{"formula": "amorphous SiO2 with 4.1 OH per 100 Å² of surface", "case": "reaction O-[C4H12NSi]* + HfCl4 → O-HfCl3* + [C4H12NSi]Cl at a full inhibitor layer of bis(dimethylamino)dimethylsilane (bound by SiMe2(NMe2)2 + H* → SiC4H12N* + C2H7N; 2.1 per nm²), less one molecule per cell,, in-plane cell area 1.45 nm², pressure of the gas 10 Pa", "xc": "transition-state theory on rev-vdW-DF2//r²SCAN+rVV10", "remark": "not checked against measurements; one patch of a glass that a learned potential made; the reference layer relaxed to a lower form; the slab has a lower form; with estimated vibrations", "log₁₀ of the net reaction rate per surface site (s⁻¹) at 150 °C, side reactions ignored": -10.7, "log₁₀ of the net reaction rate per surface site (s⁻¹) at 250 °C, side reactions ignored": -8.9, "log₁₀ of the net reaction rate per surface site (s⁻¹) at 350 °C, side reactions ignored": -7.6}